Computed values

With r2SCAN+SOC, we obtain for a (100) slab of α-ThSi2-type LaSi2 (#141) (10.7 Å thick film) a workfunction of 3.47 eV.
With PET-OMat-S (machine-learned potential), we obtain for a (010) slab of monoclinic HfO2 (7.8 Å thick film) a γ_surf of 2.45 J m-2.
Calculations on a sheet of Hf3ZrSe6S2 with DFT (PBEsol) yield an electron effective mass of 0.33 m_e.
With DFT (PBEsol), we obtain for a (001) slab of orthorhombic scandium indium nitride (Sc2InN3) (#71) (14.4 Å thick film) an average nearest-neighbor distance of 2.170 Å, a film thickness measured between the outermost atomic centers of 12.82 Å and a shortest interatomic contact of 2.116 Å.
Calculations on trigonal tantalum molybdenum nitride (TaMoN2) (#164) with DFT (PBEsol) yield a unit-cell parameter a of 2.869 Å, a unit-cell parameter c of 5.734 Å, a D_calc of 12.39 g/cm³, an average nearest-neighbor distance of 2.186 Å and a shortest interatomic contact of 2.182 Å.
Calculations on tetragonal ordered W0.5Mo0.5Si2 (#123) with PET-OMat-S (machine-learned potential) yield a volume per atom of 13.6 A^3/atom.
With PBE+U, we obtain for a (001) slab of wolframite WNiO4 (9.8 Å thick film) (remark: doubtful: it includes the strain energy of another functional's geometry) a γ_surf of 1.15 J m-2.
Calculations on an As substitutional on S in a sheet of copper tungsten sulfide (Cu2WS4) (25% As substitution) with DFT (PBEsol) yield a computed maximum gap around the Fermi energy of 1.179 eV and a computed energy separation between the highest filled and lowest empty states of 0.000 eV.